Simulation summary

Ga substituting for Si near the a-SiO$_{2}$/a-InGaZnO$_{4}$ interface, 0.1 Å deep in the a-SiO$_{2}$ layer measured from interface 1, bonded to 4 O / HSE06 (remark: one site in one model; shallow levels aren't counted) / stable charge state q at E$_{F}$ = E$_{V}$ (amorphous InGaZnO$_{4}$) 1 e / most stable charge state when E$_{F}$ lies at the CBM of a-InGaZnO$_{4}$ -1 e